DFT results

Within MS-PBEl, HfRh10Ge5 [Pm] (remark: doubtful: it includes the strain energy of another functional's geometry) is found to have a ΔEf of -0.6 eV atom⁻¹.

RbCuInF6 [P-31m] was studied in PBEsol, where its ΔEf equals -2.1 eV atom⁻¹.

Within PBEsol+D3(BJ), Cd2BaCs2S4 [C2/m] (remark: doubtful: it includes the strain energy of another functional's geometry) is found to have a ΔEf of -1.3 eV atom⁻¹.

InGa5P2Bi4 [P3m1] was studied in r²SCAN, where its ΔEf equals 0.0 eV atom⁻¹.